Computed values

* a-SiO2 (4.1 OH/nm²), band of the torsion of OH bonded to Si (one mode per cell) at the reacting site after the step O-H* + O-Hf(OH)3* → (O)2Hf(OH)2* + H2O (earlier: HfCl4 binds at O-H and loses Cl as HCl, then H2O replaces the grafted group's Cl with OH, releasing HCl (three times)), 1.5 nm² cell: r2SCAN+rVV10 (remark: such values missed their lab check in r2SCAN+rVV10; one small patch, and a learned potential made the glass; the product may have lower forms) harmonic wavenumber 841 cm-1, harmonic wavenumber with D in place of H 615 cm-1